1. VNbMo2O10 (vanadium niobium molybdenum oxide) [#99], C_i⁰, supercell of 28 atoms: GGA-PBEsol density of states within about 0.4 eV of the Fermi level 0.256 states/eV per atom, spin polarisation near the Fermi level 0.33 %, net spin moment of the cell 1.201 μB, largest spin moment on one atom 0.447 μB
2. Ca3Pt7Zn2 [C2/m]: r²SCAN+SOC density of states within about 0.4 eV of the Fermi level 0.480 states/eV per atom
3. Ti5VC2N4 [Cm], W substituting for Ti (site 4 of 5), 1 in 15: LDA density of states within about 0.4 eV of the Fermi level 0.408 states/eV per atom
4. Cs2VBr6 (cesium vanadium bromide) [#225], Se_Br, site fraction 1/24: GGA-PBEsol density of states within about 0.4 eV of the Fermi level 0.414 states/eV per atom, spin polarisation near the Fermi level 82.94 %, net spin moment of the cell 3 μB, largest spin moment on one atom 1.043 μB